Calculated properties

- reaction of Ga(CH3)(NH2)2 with NH3 to form Ga(NH2)3 and CH4 in the gas phase: ωB97X-D3(BJ) Ga-N distance (new bond in the first product) 1.82 Å, Ga-N Mayer bond order (new bond in the first product) 1.15, Hirshfeld charge on the Ga in the first product 0.57 e, H-C distance (new bond in the second product) 1.10 Å, H-C Mayer bond order (new bond in the second product) 1.00